| formula | symmetry | method | result |
|---|---|---|---|
| rhombohedral Cs₂NaAcI₆ | R3̄ | r2SCAN+rVV10 | net magnetic moment μ 0.00 μB/atom |
| tetragonal Tl₂HgGeTe₄ | I4̄2m | r2SCAN+rVV10 | modulus of rigidity 13 GPa; Young's modulus (Y) 33 GPa |